Crystal, Space group, Case, Method, Result
orthorhombic Sr5Ga2N4, Cmce, at 600 K, r2SCAN meta-GGA, cubic forces at classical thermal displacements percent of harmonic 30; four phonon percent of heat carrying phonons scattering 17; tunnelling percent of conductivity 20
orthorhombic EuZrS3, Pnma, at 300 K, r2SCAN meta-GGA, cubic forces at classical thermal displacements percent of harmonic 19; four phonon percent of heat carrying phonons scattering 13; tunnelling percent of conductivity 11
orthorhombic Mg2SnS4, Pnma, at 300 K, r2SCAN meta-GGA, cubic forces at classical thermal displacements percent of harmonic 18; four phonon percent of heat carrying phonons scattering 6; tunnelling percent of conductivity 11
monoclinic LaAu2O4, C2/c, at 600 K, r2SCAN meta-GGA, cubic forces at classical thermal displacements percent of harmonic 25; four phonon percent of heat carrying phonons scattering 9; tunnelling percent of conductivity 11
monoclinic Ba2SnS4, P21/c, at 300 K, r2SCAN+rVV10, cubic forces at classical thermal displacements percent of harmonic 19; four phonon percent of heat carrying phonons scattering 14; tunnelling percent of conductivity 36
TlInS2-III, P63/mmc, at 300 K, r2SCAN meta-GGA, cubic forces at classical thermal displacements percent of harmonic 21; four phonon percent of heat carrying phonons scattering 17; tunnelling percent of conductivity 12
monoclinic Sr2Hf3S8, C2/m, at 300 K, r2SCAN+rVV10, cubic forces at classical thermal displacements percent of harmonic 18; four phonon percent of heat carrying phonons scattering 6; tunnelling percent of conductivity 4
MgF2, Pa-3, at 600 K, r2SCAN meta-GGA, cubic forces at classical thermal displacements percent of harmonic 23; four phonon percent of heat carrying phonons scattering 13; tunnelling percent of conductivity 22
triclinic ZnMn2GaO6, P1, at 300 K, r2SCAN+U, cubic forces at classical thermal displacements percent of harmonic 15; four phonon percent of heat carrying phonons scattering 6; tunnelling percent of conductivity 4
triclinic BaCr2(P2O7)2, P-1, at 600 K, r2SCAN+U, cubic forces at classical thermal displacements percent of harmonic 18; four phonon percent of heat carrying phonons scattering 13; tunnelling percent of conductivity 19
triclinic AgPdF6, P-1, at 300 K, r2SCAN meta-GGA, cubic forces at classical thermal displacements percent of harmonic 18; four phonon percent of heat carrying phonons scattering 15; tunnelling percent of conductivity 15
cubic Cd8Te7Se, F-43m, at 300 K, r2SCAN+rVV10, cubic forces at classical thermal displacements percent of harmonic 24; four phonon percent of heat carrying phonons scattering 32
orthorhombic KAuO2, Pmmm, at 600 K, r2SCAN meta-GGA, cubic forces at classical thermal displacements percent of harmonic 22; four phonon percent of heat carrying phonons scattering 27; tunnelling percent of conductivity 4
monoclinic Ca4Te2SeS, P2/m, at 300 K, r2SCAN+rVV10, cubic forces at classical thermal displacements percent of harmonic 18; four phonon percent of heat carrying phonons scattering 7; tunnelling percent of conductivity 2
monoclinic HfS2, P21/m, at 300 K, r2SCAN meta-GGA, cubic forces at classical thermal displacements percent of harmonic 15; four phonon percent of heat carrying phonons scattering 6; tunnelling percent of conductivity 1
gamma-Y2Si2O7, -, at 300 K, r2SCAN meta-GGA, cubic forces at classical thermal displacements percent of harmonic 13; four phonon percent of heat carrying phonons scattering 13; tunnelling percent of conductivity 7